Within DFT-r2SCAN, PdCu₂Ag [Fm3̄m, cubic] is found to have a color coordinate L* of 82, a CIELAB a* (+ red, − green) of 0.00, a colour coordinate b* of 5 and a chroma in the CIE L*a*b* colour space of 5.

Within r2SCAN+rVV10, C14H14IN3O3S [P-1] is found to have an atomic volume of 10.3 Å^3/atom.